DFT results

[rev-vdW-DF2] HI adsorbed on Mo(110) with an I precoverage of 5.3 nm⁻², slab cell with a surface area of 1.12 nm²: minimum adsorbate–surface I–Mo distance = 2.85 Å, I-H bond length of the adsorbed species = 1.69 Å